First-principles data

| crystal | space group | functional | bulk modulus [GPa] |
|---|---|---|---|
| Sn₂PbSi | P3m1 | PET-OMAD-S (machine-learned potential) | 42 |
| Cd₂HgSTe₂ | P3m1 | PET-MAD-S 1.6 (machine-learned potential) | 43 |